Calculated properties

Q: What does band alignment (HSE06, as a correction to r2SCAN+rVV10) give for the (10-10) face of ScAl7P8 in P3m1 (against: water) (remark: about 0.5 eV less on a face of like energy)?
A: The E(O₂/H₂O) − EV (HSE06, pH 7) is 1.11 eV.

Task: estimate the band alignment (HSE06, as a correction to r2SCAN+rVV10) result for the (101) face of Ba2CdTeO6 in I4/m (against: water) (remark: about 1.7 eV more on a face of like energy).
Answer: E(O₂/H₂O) − EV (HSE06, pH 7) 0.15 eV

Q: What does band alignment (HSE06, as a correction to r2SCAN+rVV10) give for the (010) face of CdZnGe2N4 in Pc (against: water) (remark: about 0.4 eV more on a face of like energy)?
A: The E(O₂/H₂O) − EV (HSE06, pH 7) is 1.00 eV.

Task: estimate the band alignment (HSE06, as a correction to r2SCAN+rVV10) result for the (010) face of Mg3CdSe4 in Pmn2_1 (against: water) (remark: about 0.4 eV less on a face of like energy).
Answer: E(O₂/H₂O) − EV (HSE06, pH 7) 1.61 eV

Task: estimate the band alignment (HSE06, as a correction to r2SCAN+rVV10) result for the (010) face of Mg3CdTe4 in Pmn2_1 (against: water) (remark: about 0.4 eV less on a face of like energy).
Answer: E(O₂/H₂O) − EV (HSE06, pH 7) 1.03 eV